First-principles data

| Crystal | Space group | Functional | Bulk modulus [GPa] |
|---|---|---|---|
| triclinic RhBi2 | - | r²SCAN+rVV10 | 47 |
| Au2 Cu1 Pt1 | P4mm, #99 | r²SCAN | 180 |
| CaBiTi(PO4)3 | R3c | r²SCAN | 98 |
| Bi1 Sb11 | Cm, #8 | r²SCAN+rVV10 | 38 |
| SrInP | P4/nmm | r²SCAN+rVV10 | 41 |
| Na2GeS3 | P21/c | r²SCAN | 21 |
| Si7 Zr10 | P-31m, #162 | r²SCAN | 134 |
| YbPd2Si2 | I4/mmm | r²SCAN | 126 |
| B1 Ba1 F6 In1 | P1, #1 | r²SCAN | 24 |
| DyH2 | Fm-3m | r²SCAN | 89 |
| C8H12Br2Se | C2/c, #15 | r²SCAN+rVV10 | 13 |
| Co2 Ta1 Zn1 | Fm-3m, #225 | r²SCAN | 194 |